First-principles data

the hydrolytic scission of the Si–N linkage of Si(NHSiH3)2(OH)-NHSiH3, a molecular model of silicon nitride, facilitated by F⁻ in aqueous medium (microsolvated by 3 extra waters, 1 mol/L etchant, associative route) was studied in PBE0-D3(BJ)/SMD//B3LYP-D4 (remark: this method missed its lab check), where its G_rel of the product complex (25 °C, reference: infinitely separated reactants) equals -17.2 kJ mol⁻¹. O_i at the 1/2⟨110⟩ 60° dislocation in iridium (space group Fm-3m) (Burgers vector b = 1/2⟨110⟩, ξ = ⟨110⟩, glide on (111), linear defect density of 1 per 8.1 Å) was studied in RPBE on PBEsol geometries (remark: the same calculation in r2SCAN missed its lab check in other metals), where its defect–dislocation binding energy, positive for attraction equals 1.82 eV. The reaction AsH2* + H* → AsH* + H2(g) (elimination from an adsorbed fragment; the group's H leaves with the other site's H) at the two atoms of one dimer (Ge-AsH2 and Ge-H) on Si(001)-(2×1):H surface, apart from the reacting sites (slab model with a 2.36 nm² lateral cell) was studied in RPBE//r2SCAN+rVV10 (remark: not checked against measurements; its electronic state is in doubt; the path's product lies well above the lowest), where its energy change of reaction, final state = separated products equals 1.51 eV and its energy required to desorb the gaseous product equals -0.03 eV. the elementary step C2H4* + * → CH2CH* + H* on Ru(10-15) was studied in rev-vdW-DF2 (remark: not checked against measurements), where its ΔE of reaction with adsorbates at infinite separation equals -0.07 eV.